First-principles data

Within r2SCAN+rVV10 with HSE06 band edges, Fm-3m Pt(100) on I-42m Cu2HgGeS4(001) (remark: this method failed a lab check: a barrier's change between two metals on one substrate) is found to have an electron barrier of 0.307 eV and a hole barrier of 0.776 eV. Within r2SCAN+rVV10 with HSE06 band edges, single-layer WS2/Ca2N (remark: this method failed a lab check: a barrier's change between two contacts, against spectra) is found to have an electron barrier of 0.440 eV and a hole barrier of 1.63 eV.